Computed values

According to r²SCAN+SOC, Au substituting for Ag in Ag2HgSnSe2Te2 (C2) (1 in 8) (remark: doubtful: it includes the strain energy of another functional's geometry) has a ΔE_sub of 0.43 eV.

At the DFT-HSE06 level, tetragonal Fe2Pt3Ni intermetallic (No. 123) shows a mean density of states in a window of roughly ±0.2 eV centred on EF of 0.424 states/eV per atom, a spin polarization around the Fermi energy of -49.32 % and a maximum atom-resolved spin moment of 3.504 μ_B.

According to DFT (LDA), the (0 0 1) surface of orthorhombic NiCu3 intermetallic (No. 59) (t_film = 17.2 Å) has a work function of 5.15 eV.

According to DFT-HSE06, the (0 0 1) surface of orthorhombic Ta5Nb6Pd intermetallic (No. 71) (t_film = 6.9 Å) has a mean density of states in a window of roughly ±0.2 eV centred on EF of 1.133 states/eV per atom.

At the LAK level, neutral Sr on the Mg site (next to 8 Mg and 2 Pt) in triclinic SrMg11Pt intermetallic (No. 2) (supercell of 26 atoms) shows a mean density of states in a window of roughly ±0.4 eV centred on EF of 0.453 states/eV per atom.

At the DFT-r2SCAN level, rhombohedral titanium vanadium ruthenium oxide (Ti2VRuO6) (No. 146) shows a lattice constant a of 5.107 angstrom and a c of 13.79 angstrom.

According to DFT-r2SCAN, a neutral Ta-site vacancy (next to 14 Ta) in rhombohedral Ta7Mo intermetallic (No. 166) (supercell of 32 atoms) (remark: doubtful: the result may have an error that comes from the set-up or the analysis) has an average outward displacement of the defect's nearest neighbors of -0.035 angstrom.

According to DFT-r2SCAN, the (0 1 0) surface of monoclinic barium thorium copper sulfide (Ba2ThCu2S5) (No. 12) (t_film = 6.1 Å) has an E_vac − E_VBM of 3.59 eV.

According to DFT-r2SCAN, neutral interstitial H in trigonal Zr6AuBi2 intermetallic (No. 157) (supercell of 27 atoms) has a mean density of states in a window of roughly ±0.4 eV centred on EF of 0.620 states/eV per atom.

According to PET-MAD-S 1.6 (machine-learned potential), Ti5Ru4Cu (P4/m) has a cell volume per atom of 14.5 Å^3/atom.

At the DFT-r2SCAN level, the (1 1 0) surface of tetragonal titanium tantalum niobium nitride (TiTaNb2N4) (No. 99) (t_film = 4.3 Å) shows a mean density of states in a window of roughly ±0.2 eV centred on EF of 0.596 states/eV per atom.

According to HSE06+D3, a two-dimensional (2D) nanosheet of monoclinic WMoSe2Te2 (No. 12) (2 layers thick) has a theoretical smallest valence-to-conduction band gap at the same k-point of 1.775 eV.

At the DFT-HSE06 level, Bi substituting for Sn in rhombohedral silver tin antimonide (AgSn2Sb) (No. 166) (on 1 of 14 sublattice sites) shows a mean density of states in a window of roughly ±0.4 eV centred on EF of 0.381 states/eV per atom.

According to HISS, the (1 1 0) surface of tetragonal ZnCN2 (No. 122) (t_film = 15.5 Å) has an electron affinity of 2.29 eV.

According to optPBE-vdW, the (1 1 0) surface of tetragonal zirconium tantalum carbide (ZrTa4C5) (No. 139) (t_film = 9.0 Å) has a theoretical energy gap of 0.00 eV.

According to PET-OMat-S (machine-learned potential), orthorhombic Y6Ir3CoNi2Zn3 (No. 44) has a heat of formation of -0.62 eV atom⁻¹.

At the DFT-HSE06 level, Cl substituting for O in spinel Mg2VO4 (on 1 of 16 sublattice sites) shows a mean density of states in a window of roughly ±0.4 eV centred on EF of 0.001 states/eV per atom, a net spin magnetisation per cell of 5 μ_B and a maximum atom-resolved spin moment of 1.529 μ_B.

At the r²SCAN+rVV10 level, hexagonal gold cobalt sulfide (AuCoS2) (No. 194) shows a hole effective mass mh* harmonically averaged over directions of 0.861 m₀.

At the MACE-MPA-0 (machine-learned potential) level, a neutral vanadium-site vacancy (site 2 of 2) in hexagonal vanadium gold copper carbide (V4AuCuC2) (No. 187) (32-atom simulation cell, with respect to the elemental phases) shows a formation energy E_f of 3.18 eV.

At the DFT-HSE06 level, the (100) surface of FrCdP (P4/nmm) (11.2 Å film) shows a theoretical smallest valence-to-conduction band gap at the same k-point of 0.727 eV.

According to DFT-PBEsol, Fe substituting for Cu in wurtzite-stannite Cu2ZnGeS4 (No. 31) (on 1 of 8 sublattice sites) has a ΔE_sub of 0.87 eV.

At the MACE-MPA-0 (machine-learned potential) level, tetragonal Ag5Cu4 intermetallic (No. 139) (remark: without LO-TO splitting) shows a top zone-centre optical mode of 211 cm-1.

According to DFT-PBEsol, a film, in (10-11) orientation, of MgAg3Ga3 intermetallic (~13 Å thick, indexed on the ordered crystal's axes, outermost Ag replaced by Li) has a mean density of states in a window of roughly ±0.2 eV centred on EF of 0.281 states/eV per atom.

At the MACE-MPA-0 (machine-learned potential) level, the (1 0 0) surface of tetragonal WRhPtNi intermetallic (No. 119) (t_film = 9.5 Å) shows a surface energy per unit area of 2.57 J m⁻².